Computed values

At the r2SCAN+rVV10 level, tetrakis(dimethylamido)titanium adsorbed on Ru(0001) surface covered by disordered RuO2 with 3.8 OH/nm² (Ru native-oxide model) (1.57 nm² cell) (remark: includes a change of the surface's moments; includes a rearrangement of the surface; one patch of a glass that a learned potential made) shows a nearest-neighbor distance from the molecule's Ti to surface O of 2.01 Å, a nearest-neighbor distance from the molecule's N to surface Ru of 2.05 Å, a maximum relative elongation of the molecule's Ti–N bonds on adsorption of 12 % and an adsorbate net charge from Bader analysis of 0.58 e.

At the transition-state theory on optB88-vdW//r2SCAN+rVV10 level, the reaction InCp → In* + C5H5* (InCp = (cyclopentadienyl)indium) at a full inhibitor layer of butanethiol (bound by BuSH → C4H9S* + ½ H2; 5.9 per nm²) on bare (110) face of molybdenum (1.54 nm² cell, gas at 10 Pa) (remark: not checked against measurements; a higher saddle may lie on the way; from a constrained structure, not a true saddle; other bonds change too; the inhibitors move aside, over an unknown barrier; the product can fall back, so it assumes a further step that takes 1 s; the top may be a constrained point on the way into the layer; with estimated vibrations) shows a log10(net TOF / s⁻¹) at 150 °C, without competing reactions of -34.2, a log10(net TOF / s⁻¹) at 250 °C, without competing reactions of -30.2 and a log10(net TOF / s⁻¹) at 350 °C, without competing reactions of -27.5.

At the r2SCAN+rVV10 level, the reaction RuCpEt(CO)2 → Ru(C5H5)Et(CO)* + CO* (RuCpEt(CO)2 = dicarbonyl(cyclopentadienyl)(ethyl)ruthenium) on bare (0001) face of cobalt (0.84 nm² cell) (remark: this method missed its lab check on barriers) shows an activation energy Ea referenced to the adsorbed state of 0.14 eV and an ETS relative to the separated reactants of -2.15 eV.

At the transition-state theory on rev-vdW-DF2//r2SCAN+rVV10 level, tetrakis(dimethylamido)hafnium adsorbed on a full inhibitor layer of phenol (bound by phenol → C6H5O* + ½ H2; 2.7 per nm²) on bare (110) face of tungsten (1.48 nm² cell, gas at 10 Pa) (remark: not checked against measurements; with estimated vibrations) shows a log10 of the equilibrium fractional coverage by the intact molecule at 250 °C, ignoring reactions of -7.9.

At the rev-vdW-DF2//r2SCAN+rVV10 level, the reaction C12H28NSi* + H2 → SiMe2(nOct)(NMe2) + H* at a full inhibitor layer of (dimethylamino)dimethyl(octyl)silane (bound by SiMe2(nOct)(NMe2) → SiC12H28N* + ½ H2; 1.3 per nm²) on bare (111) face of copper (1.48 nm² cell) (remark: r2SCAN+rVV10 missed its lab check on layers' densities and losses) shows a ΔE_rxn (separated reactants → adsorbed products) of -0.85 eV, a reaction energy including product desorption, relative to the separated reactants of 0.48 eV and an energy of desorption of the volatile product of 1.33 eV.

At the transition-state theory on rev-vdW-DF2//r2SCAN+rVV10 level, the reaction TiI4 → TiI3* + I* at a full inhibitor layer of aniline (bound by aniline → C6H6N* + ½ H2; 4.5 per nm²), less one molecule per cell, on bare TiN(100) (1.78 nm² cell, gas at 10 Pa) (remark: not checked against measurements; from a constrained structure, not a true saddle; the top may be a constrained point on the way into the layer; with estimated vibrations) shows a log10 kr (reverse reaction, kr in s⁻¹) at 400 °C of 5.2.

At the transition-state theory on rev-vdW-DF2//r2SCAN+rVV10 level, the reaction Hf(NMe2)4 → C8H23HfN4* + H* (by C-H scission; Hf(NMe2)4 = tetrakis(dimethylamido)hafnium) on bare (110) face of tantalum (1.23 nm² cell, gas at 10 Pa) (remark: this method missed its lab check on sticking probabilities) shows a log10(net TOF / s⁻¹) at 150 °C, without competing reactions of 4.1, a log10(net TOF / s⁻¹) at 250 °C, without competing reactions of 4.1, a log10(net TOF / s⁻¹) at 350 °C, without competing reactions of 4.0 and a log10(net TOF / s⁻¹) at 450 °C, without competing reactions of 4.0.

According to r2SCAN+rVV10, the reaction Ru(dmbd)(CO)3 → RuC9H10O3* (in which its C bonds to the surface's O; Ru(dmbd)(CO)3 = tricarbonyl(2,3-dimethylbutadiene)ruthenium) on bare amorphous Al2O3 surface (1.11 nm² cell) (remark: not checked against measurements; one patch of a glass that a learned potential made) has a ΔE_rxn (separated reactants → adsorbed products) of -1.37 eV.

According to transition-state theory on HSE06-D3(BJ)//r2SCAN+rVV10, (1-ethyl-1,4-cyclohexadiene)(ethylbenzene)ruthenium adsorbed on α-cristobalite SiO2(101) slab with 4.9 Si-H terminations per nm² of surface (1.63 nm² cell, gas at 10 Pa) (remark: not checked against measurements) has a log10 of the equilibrium fractional coverage by the intact molecule at 250 °C, ignoring reactions of -6.7.

According to transition-state theory on optB88-vdW//r2SCAN+rVV10, the reaction Hf(NMe2)4 → C8H23HfN4* + H* (by C-H scission; Hf(NMe2)4 = tetrakis(dimethylamido)hafnium) on bare (111) face of iridium (1.02 nm² cell, gas at 10 Pa) (remark: r2SCAN+rVV10 missed its lab check on sticking probabilities; crowded by its periodic images) has an Arrhenius activation energy of the surface reaction starting from the adsorbed state at 250 °C of 0.91 eV, a lg(k/s⁻¹) for the reaction starting from the adsorbed state, 250 °C of 3.9, a log10 kr (reverse reaction, kr in s⁻¹) at 250 °C of 3.1 and a log10 of the probability of reaction per gas-surface collision at 250 °C of 0.0.

At the HSE06-D3(BJ)//r2SCAN+rVV10 level, the reaction Mo(PhEt)2 → MoC8H10(H)* + C8H10* (addition of the surface's O-H to its PhEt ligand and its Mo, with what it took from the surface in brackets, in which further bonds part too; Mo(PhEt)2 = bis(ethylbenzene)molybdenum) on a-InGaZnO4 slab with 6.9 surface OH per nm² (1.16 nm² cell) (remark: not checked against measurements; one patch of a glass that a learned potential made; the slab has a lower form) shows a ΔE, separated reactants → adsorbed products, annealed surface of -0.73 eV.

At the transition-state theory on ωB97M-V//r2SCAN+rVV10 level, the reaction O-H* + HfCpCl3 → O-Hf(C5H5)Cl2* + HCl (HfCpCl3 = trichloro(cyclopentadienyl)hafnium) at a full inhibitor layer of butanethiol (bound by BuSH + OH* → C4H9S* + H2O; 3.3 per nm²) on a-HfO2 slab with 6.7 surface OH per nm² (1.19 nm² cell, gas at 10 Pa) (remark: not checked against measurements; from a constrained structure, not a true saddle; one patch of a glass that a learned potential made; with estimated vibrations) shows a log10(net TOF / s⁻¹) at 150 °C, without competing reactions of -1.5, a log10(net TOF / s⁻¹) at 250 °C, without competing reactions of 1.0 and a log10(net TOF / s⁻¹) at 350 °C, without competing reactions of 0.9.

According to HSE06-D3(BJ)//r2SCAN+rVV10, the reaction Ru(PhEt)* + H2 → Ru(H2)* + PhEt (with the co-reactant's H-H bond parted) on AlN(0001), with NH2 on three in four of the top Al atoms and NH3 on the rest, carrying the product of Ru(PhEt)(Et-chd) → Ru(PhEt)* + Et-chd (1.00 nm² cell) (remark: not checked against measurements; a higher saddle may lie on the way; a lower path may exist; includes a rearrangement of the surface; the polar slab has an unscreened field; the precursor's own reaction is doubtful) has an activation energy Ea referenced to the adsorbed state of 0.84 eV.

At the transition-state theory on r2SCAN+rVV10 level, the reaction Ru(tmm)(CO)3 → Ru(tmm)(CO)2* + CO* (Ru(tmm)(CO)3 = tricarbonyl(trimethylenemethane)ruthenium) at a full inhibitor layer of FC6H4NH2 (bound by FC6H4NH2 → C6H5NF* + ½ H2; 2.5 per nm²) on bare (0001) face of ruthenium (1.57 nm² cell, gas at 10 Pa) (remark: not checked against measurements; from a constrained structure, not a true saddle; the inhibitors move aside, over an unknown barrier; the top may be a constrained point on the way into the layer; with estimated vibrations) shows a log10 of the prefactor of the reaction from the adsorbed state in s⁻¹ at 250 °C of 12.1 and a lg(k/s⁻¹) for the reaction starting from the adsorbed state, 250 °C of -6.5.

According to optB88-vdW//r2SCAN+rVV10, the reaction MoCl5 → MoCl4* + Cl* at a full inhibitor layer of aniline (bound by aniline + OH* → C6H6N* + H2O; 3.3 per nm²), less one molecule per cell, on hydroxylated hexagonal La2O3(0001) slab with a surface OH concentration of 10.0 nm⁻² (1.20 nm² cell) (remark: not checked against measurements; a surface atom is drawn up, over an unknown barrier; from a constrained structure, not a true saddle; other bonds change too; the slab has a lower form; the surface has many forms, and lower ones may exist) has an ETS relative to the separated reactants of -2.81 eV and a transition-state energy difference between the inhibited and uninhibited surfaces (inhibited − uninhibited, each at its best site) of 1.08 eV.

According to transition-state theory on HSE06-D3(BJ)//r2SCAN+rVV10, the reaction Ru(cymene)(chd) → Ru(cymene)* + chd (Ru(cymene)(chd) = (1,3-cyclohexadiene)(p-cymene)ruthenium) on hydroxylated m-ZrO2(-111) with 4.5 bridging OH/nm² (1.33 nm² cell, gas at 10 Pa) (remark: r2SCAN+rVV10 missed its lab check on sticking probabilities; a higher saddle may lie on the way; a lower path may exist; an approximate top, which may be no true saddle; crowded by its periodic images; other bonds change too) has an Arrhenius activation energy of the surface reaction starting from the adsorbed state at 250 °C of 2.42 eV, a lg(k/s⁻¹) for the reaction starting from the adsorbed state, 250 °C of -9.0, a log10 kr (reverse reaction, kr in s⁻¹) at 250 °C of 2.7 and a log10 of the probability of reaction per gas-surface collision at 250 °C of -14.7.

At the transition-state theory on rev-vdW-DF2//r2SCAN+rVV10 level, the reaction Ge-H* + Si3H8 → Ge-SiH3* + SiH3(SiH3) on (2×1)-reconstructed Si0.5Ge0.5(100) with each dimer atom capped by one H (1.22 nm² cell, gas at 10 Pa) (remark: this method missed its lab check on sticking probabilities; one random arrangement of the alloy; with estimated vibrations) shows a lg(k/s⁻¹) for the reaction starting from the adsorbed state, 250 °C of -7.3.

At the transition-state theory on optB88-vdW//r2SCAN+rVV10 (no better than guessing on published processes) level, the initial uptake of (benzene)(1,3-cyclohexadiene)ruthenium with no inhibitor on bare cubic TaN(100), distorted versus amorphous SiO2 with 4.1 OH per nm² (precursor at 10 Pa) (remark: r2SCAN+rVV10 missed its lab check on sticking probabilities; first steps on ideal surfaces, not a film's selectivity; one patch of a glass that a learned potential made; the limits are for a further step that takes 1 s or no time; the slab has a lower form; this approach missed its lab check on selectivity; uptake on SiO2 may be too low; uptake on TaN(100) may be too high) shows a lower bound on log₁₀(r_TaN(100)/r_SiO2) at 150 °C of 0.0, a lower bound on log₁₀(r_TaN(100)/r_SiO2) at 250 °C of 0.6, a lower bound on log₁₀(r_TaN(100)/r_SiO2) at 350 °C of 1.3, an upper-bound log10 uptake-rate ratio TaN(100)/SiO2 at 150 °C of 1.1, an upper-bound log10 uptake-rate ratio TaN(100)/SiO2 at 250 °C of 4.5 and an upper-bound log10 uptake-rate ratio TaN(100)/SiO2 at 350 °C of 6.9.

According to transition-state theory on rev-vdW-DF2//r2SCAN+rVV10, H2 adsorbed on a full inhibitor layer of acetic acid (bound by AcOH + OH* → C2H3O2* + H2O; 4.1 per nm²) on amorphous MoO3 with 4.1 OH/nm² (model of the native oxide on Mo) (1.46 nm² cell, gas at 10 Pa) (remark: r2SCAN+rVV10 missed its lab check on layers' densities and losses; one patch of a glass that a learned potential made; the reference surface relaxed to a lower form) has a log10 of the equilibrium fractional coverage by the intact molecule at 250 °C, ignoring reactions of -7.7.

According to transition-state theory on rev-vdW-DF2//r2SCAN+rVV10, (1-ethyl-1,4-cyclohexadiene)(ethylbenzene)ruthenium adsorbed on clean TiSi2(001) with the C54 structure (1.57 nm² cell) (remark: not checked against measurements; the adsorbed molecule has a nearly broken bond; the slab has a lower form) has an Ea(molecular desorption, 250 °C) in the Arrhenius rate law of 3.15 eV, a log10 of the rate coefficient for molecular desorption in s⁻¹ at 150 °C of -19.6, a log10 of the rate coefficient for molecular desorption in s⁻¹ at 250 °C of -12.4, a log10 of the rate coefficient for molecular desorption in s⁻¹ at 350 °C of -7.6 and a log10 of the rate coefficient for molecular desorption in s⁻¹ at 450 °C of -4.1.

At the r2SCAN+rVV10 level, (cyclopentadienyl)trimethoxohafnium adsorbed on bare c-TaN(100) (distorted) (1.54 nm² cell) (remark: the ideal slab's distortion is peculiar to this cell) shows a change in the cell's dipole moment on adsorption (positive if its positive end points outward) of 0.21 e Å, a work function change upon adsorption of -0.37 eV, a zero-point correction to the adsorption energy, ΔE_ZPE of 0.11 eV and a harmonic entropy change of adsorption, ΔS_ads(250 °C, 1 bar) of -300 J/(mol K).

According to rev-vdW-DF2//r2SCAN+rVV10, Mo(CO)6 adsorbed on Si(100)-(2×1), with one NH2 and one H on each dimer, and every NH2 on the same side of the row (1.18 nm² cell) (remark: not checked against measurements) has a molecular adsorption energy, E(surface + molecule) − E(surface) − E(molecule) of -0.41 eV.

At the r2SCAN+rVV10 level, HfCl4 adsorbed on bare β-Mo2N(001) (1.44 nm² cell) (remark: r2SCAN+rVV10's magnetism here may be an artefact; the slab has a lower form) shows a nearest-neighbor distance from the molecule's Cl to surface Mo of 2.54 Å, a maximum relative elongation of the molecule's Hf–Cl bonds on adsorption of 8 % and an adsorbate net charge from Bader analysis of -0.79 e.

At the transition-state theory on rev-vdW-DF2//r2SCAN+rVV10 level, the reaction N-H* + Hf(NMe2)4 → N-Hf(NMe2)3* + HNMe2 (Hf(NMe2)4 = tetrakis(dimethylamido)hafnium) at a full inhibitor layer of benzoic acid (bound by PhCOOH + NH2* → C7H5O2* + NH3; 4.3 per nm²), less one molecule per cell, on amorphous Si3N4 with 4.3 NH2 and 4.3 NH per 100 Å² of surface (1.16 nm² cell, gas at 10 Pa) (remark: not checked against measurements; a higher saddle may lie on the way; its edge-sharing tetrahedra may be unusually reactive; one patch of a glass that a learned potential made; the slab has a lower form; with estimated vibrations) shows a log10(net TOF / s⁻¹) at 150 °C, without competing reactions of -47.2, a log10(net TOF / s⁻¹) at 250 °C, without competing reactions of -39.5 and a log10(net TOF / s⁻¹) at 350 °C, without competing reactions of -34.2.